DFT results

With RPBE//r2SCAN+rVV10, we obtain for the etch step *Hf + *OH + HF(g) + NH3(g) → *Hf-F + H2O(g) + NH3(g) (HF turning OH into H2O, with NH3 as the proton's relay) on hydroxylated monoclinic HfO2 (001) slab, 7.6 bridging OH per nm² (1.06 nm² cell) (remark: not checked against measurements; a better way to the gas may need less; the product is barely a minimum) a desorption energy of both gaseous products of 0.76 eV.